DFT results

[rev-vdW-DF2] monoclinic PdHF₆ (No. 12): E_form = -1.19 eV per atom
[PBEsol] Pb3STeSe (C2/m), +2.4% biaxial strain in the (100) plane, other dimensions held: conduction-band effective mass = 0.13 m0